Calculated properties

- interstitial H in a-InGaZnO$_4$ cooled at a rate of 270 K ps⁻¹, total charge -1, r(H–Zn) = 1.65 Å, r(H–In) = 1.88 Å, r(H···O) = 2.69 Å to the nearest O: DFT-r2SCAN (remark: a learned potential made the glass; this method's wavenumbers just missed their lab check) highest harmonic wavenumber of H 1740 cm^-1, H Bader charge -0.46 e
- O vacancy occupied by a single H atom in amorphous In-Ga-Zn-O (In:Ga:Zn = 1:2:1), defect charge +1, Ga–H bond of 1.55 Å, H to nearest O 2.72 Å: DFT-r2SCAN (remark: a learned potential made the glass; this method's wavenumbers just missed their lab check) highest harmonic wavenumber of H 1969 cm^-1, H Bader charge -0.38 e